Computed values

| crystal | system | theory | remark | result |
|---|---|---|---|---|
| gaseous GeMe2Cl2 | name: dichlorodimethylgermane | ωB97X-D3(BJ) | - | Hirshfeld charge on Ge 0.43 e; stockholder (Hirshfeld) charge on each methyl ligand -0.04 e; Hirshfeld atomic charge of each Cl -0.17 e |
| gaseous GeMe3(iPr)⁺ | doublet, cation of: isopropyltrimethylgermane | ωB97X-D3(BJ) | - | Hirshfeld charge on Ge 0.52 e; stockholder (Hirshfeld) charge on each methyl ligand 0.03 e; q_Hirshfeld(iPr) 0.40 e; integrated spin density on the Ge atom (Hirshfeld partitioning) 0.19; Hirshfeld spin population on each methyl ligand 0.04; Hirshfeld spin population on the isopropyl ligand 0.71 |
| gaseous GeMeEt⁻ | doublet, anion of: ethyl(methyl)germanium | ωB97X-D3(BJ) | - | Hirshfeld charge on Ge -0.35 e; net Hirshfeld charge on the Me ligand -0.31 e; Hirshfeld fragment charge of C2H5 -0.34 e; integrated spin density on the Ge atom (Hirshfeld partitioning) 0.82; Hirshfeld spin population on the methyl ligand 0.08; Hirshfeld spin on the Et ligand 0.10 |
| gaseous GeCl3I | name: trichloroiodogermane | ωB97X-D3(BJ) | - | Hirshfeld charge on Ge 0.36 e; Hirshfeld atomic charge of each Cl -0.12 e; Hirshfeld charge on I -0.02 e |
| gaseous GeH3I⁻ | doublet, anion of: iodogermane | ωB97X-D3(BJ) | - | Hirshfeld charge on Ge -0.05 e; least positive Hirshfeld partial charge among the hydrogen atoms -0.14 e; most positive H net atomic charge by Hirshfeld partitioning -0.12 e; Hirshfeld charge on I -0.59 e; integrated spin density on the Ge atom (Hirshfeld partitioning) 0.55; min. Hirshfeld spin on one H atom 0.03 |
| gaseous GeCl4(NH3) | name: amminetetrachlorogermanium | ωB97X-D3(BJ) | - | Hirshfeld charge on Ge 0.40 e; least positive Hirshfeld partial charge among the chlorine atoms -0.20 e; most positive Cl net atomic charge by Hirshfeld partitioning -0.15 e; q_Hirshfeld(NH3) 0.26 e |
| gaseous GeMe3(NCO)⁻ | doublet, anion of: (isocyanato)trimethylgermane | ωB97X-D3(BJ) | the ion is at best metastable | Hirshfeld charge on Ge 0.40 e; stockholder (Hirshfeld) charge on each methyl ligand -0.17 e; Hirshfeld charge on the isocyanato ligand -0.90 e; integrated spin density on the Ge atom (Hirshfeld partitioning) 0.05; Hirshfeld spin population on each methyl ligand 0.02; Hirshfeld spin population on the isocyanato ligand 0.91 |
| gaseous GeCl2(NCMe)⁻ | doublet, in loosely held pieces, anion of: (acetonitrile)dichlorogermanium | ωB97X-D3(BJ) | - | Hirshfeld charge on Ge -0.15 e; Hirshfeld atomic charge of each Cl -0.36 e; integrated spin density on the Ge atom (Hirshfeld partitioning) 0.83; Hirshfeld spin density on each chlorine atom 0.07 |
| gaseous Ge(NMe2)3⁻ | singlet, anion of: tris(dimethylamido)germanium | ωB97X-D3(BJ) | - | Hirshfeld charge on Ge 0.10 e; q_min (Hirshfeld, one NMe2 ligand) -0.37 e; highest Hirshfeld charge on an NMe2 ligand -0.35 e |
| gaseous GeHMeCl⁺ | singlet, cation of: chlorohydrido(methyl)germanium | ωB97X-D3(BJ) | - | Hirshfeld charge on Ge 0.74 e; Hirshfeld atomic charge of the terminal H on the Ge centre 0.04 e; net Hirshfeld charge on the Me ligand 0.16 e; Hirshfeld charge on Cl 0.05 e |
| gaseous GeN⁺ | triplet, cation of: germanium mononitride | ωB97X-D3(BJ) | - | Hirshfeld charge on Ge 1.01 e; Hirshfeld charge on N -0.01 e; integrated spin density on the Ge atom (Hirshfeld partitioning) 0.29; integrated spin density on the N atom (Hirshfeld partitioning) 1.71 |
| gaseous Ge(OH)(hfac)⁻ | doublet, anion of: (hexafluoroacetylacetonato)(hydroxo)germanium | ωB97X-D3(BJ) | - | Hirshfeld charge on Ge 0.23 e; Hirshfeld charge on the hydroxyl group -0.27 e; Hirshfeld charge on the hexafluoroacetylacetonato ligand -0.96 e; integrated spin density on the Ge atom (Hirshfeld partitioning) 0.02; integrated spin density on the OH ligand (Hirshfeld partitioning) 0.01; Hirshfeld spin population on the hexafluoroacetylacetonato ligand 0.97 |